DFT results

At the EAM (force field) level, Ta3Cu5 (P4/mmm, no. 123) shows a lowest optical phonon frequency at Γ (imaginary shown as negative) of 55.76 cm⁻¹. According to PET-OMat-S (machine-learned potential), Fe7Co2Al3 (Cm, no. 8) has a lowest optical phonon frequency at Γ (imaginary shown as negative) of 75.52 cm⁻¹.